Simulation summary

Task: estimate the PET-OMat-S (machine-learned potential) result for rhombohedral CuNi$_2$Co (R3m, rhombohedral) (uniaxially strained by +2.4% along [11-20]).
Answer: volume 11.1 Å^3/atom

Q: What does PET-MAD-S 1.6 (machine-learned potential) give for monoclinic GaInTeSe (P2/m, monoclinic)?
A: The volume is 25.6 Å^3/atom.

Task: estimate the hybrid DFT (HSE06) result for monoclinic Ti$_3$SiO$_8$ (P2/m, monoclinic).
Answer: calculated E$_g$ (direct) 3.090 eV

Q: What does DFT (PBEsol) give for orthorhombic SnCdCs$_2$Br$_5$Cl (Amm2, orthorhombic) (keeping the Cs$_2$PbSnBr$_5$Cl lattice)?
A: The calculated E$_g$ (direct) is 1.838 eV.

Q: What does DFT (PBEsol) give for hexagonal tungsten monophosphide (P-6m2, hexagonal)?
A: The D(E) averaged from about 0.2 eV below to about 0.2 eV above E$_F$ is 0.398 states/eV per atom and the average v$_F$ is 6.609 10⁵ m/s.

Q: What does r2SCAN+rVV10 give for trigonal InB$_2$N$_2$Sb (P3m1, trigonal) (under an applied pressure of 1.5 GPa)?
A: The volume is 11.9 Å^3/atom.

Task: estimate the DFT (PBE) result for Pb2MgF6 (P-3m1).
Answer: cell length a 4.106 Å, cell length c 9.654 Å, density ρ 6.510 g cm⁻³ and ⟨d$_{NN}$⟩ 2.299 Å

Q: What does HSE06@PBE give for PbSbAsO6 (P-31c)?
A: The calculated E$_g$ (direct) is 3.585 eV.

Task: estimate the Stillinger-Weber (force field) result for Cd4S3Se (R3m).
Answer: volume 25.5 Å^3/atom

Q: What does DFT (r2SCAN) give for orthorhombic ordered Ta$_{0.5}$Nb$_{0.5}$P (Imm2, orthorhombic) (+0.5% equibiaxial strain in (001))?
A: The total energy per atom referenced to zero strain is 0.979 meV per atom and the mean in-plane normal stress in the tension-positive convention is 2.079 GPa.

Task: estimate the hybrid DFT (HSE06) result for a sheet of Mg2SiSe6S (+0.75% biaxial strain in its plane) (remark: doubtful: the cells may differ in a second way, such as a distortion that only some of them made, so their differences needn't come from the stated change).
Answer: E$_{vac}$ − E$_{CBM}$ 4.86 eV

Task: estimate the Stillinger-Weber (force field) result for trigonal ordered CdSe$_{0.5}$Te$_{0.5}$ (P3m1, trigonal) (remark: without LO-TO splitting).
Answer: maximum zone-center phonon frequency (no LO-TO splitting) 242 cm⁻¹

Task: estimate the DFT (PBEsol) result for orthorhombic Ga$_3$P$_2$As (Imm2, orthorhombic).
Answer: B$_0$ 80 GPa

Q: What does DFT (r2SCAN) give for tetragonal ordered GeTe$_{0.5}$S$_{0.5}$ (P4/mmm, tetragonal)?
A: The volume is 23.4 Å^3/atom.

Q: What does DFT (PBEsol) give for Cu4ClI3 (Cm)?
A: The harmonic average of the effective mass of holes over crystal directions is 0.469 mₑ.

Task: estimate the DFT (r2SCAN) result for CrSi2-type Sn$_2$Hf (+1.2% equibiaxial strain in (0001)).
Answer: lattice strain perpendicular to the (0001) planes -0.377 %

Task: estimate the DFT (PBEsol) result for LiCuS (F-43m).
Answer: volume 13.7 Å^3/atom

Q: What does DFT (PBE) give for Hf2W5N7 (C2/m)?
A: The enthalpy of formation is -0.41 eV per atom.

Q: What does PBE+D3(BJ) give for TaMoSe4 (Pmmn) (+1.5% biaxial strain in the (010) plane) (remark: doubtful)?
A: The D(E) averaged from about 0.4 eV below to about 0.4 eV above E$_F$ is 0.475 states/eV per atom.

Task: estimate the DFT (PBEsol) result for orthorhombic Sn$_3$C (Pmn2$_1$, orthorhombic).
Answer: enthalpy of formation 0.58 eV per atom

Task: estimate the DFT (PBEsol) result for orthorhombic ordered NiGe$_{0.25}$Si$_{0.75}$ (Pmc2$_1$, orthorhombic).
Answer: D(E) averaged from about 0.4 eV below to about 0.4 eV above E$_F$ 0.277 states/eV per atom

Q: What does AM05 give for MnTiPSb (P3m1) (at 2 GPa)?
A: The D(E) averaged from about 0.2 eV below to about 0.2 eV above E$_F$ is 0.664 states/eV per atom, the average v$_F$ is 2.587 10⁵ m/s, the spin polarization near the Fermi level is -35.86 % and the maximum local spin moment is 2.339 μB.

Q: What does DFT-LDA give for hexagonal WNbSe$_4$ (P-6m2, hexagonal) (-3.6% equibiaxial strain in (0001))?
A: The lowest q = 0 optical phonon frequency ν$_{opt}$ (minus sign if imaginary) is 29.33 cm⁻¹.

Q: What does DFT (PBEsol) give for monoclinic Pd$_2$BaAs$_2$ (C2/m, monoclinic) (keeping the BaNi$_2$As$_2$ lattice)?
A: The D(E) averaged from about 0.2 eV below to about 0.2 eV above E$_F$ is 0.772 states/eV per atom.